Computed values

- tetragonal InGa$_{5}$Al$_{2}$N$_{8}$ (indium gallium aluminum nitride) (P$\bar{4}$m2), neutral Al interstitial (Al$_\text{i}$), 32-atom cell, from the pure elements: r²SCAN defect formation energy 6.1 eV
- monoclinic Ge1 N1 Sr2 Zn1 (P2$_{1}$/m): r²SCAN formation energy -0.7 eV atom⁻¹